Simulation summary

## Sc2InAlN4 [C2/m], -0.8% uniaxial strain along [100]
r²SCAN results
longest distance from Sc to its first shell of neighbours: 2.327 Å
mean transverse strain: 0.152 %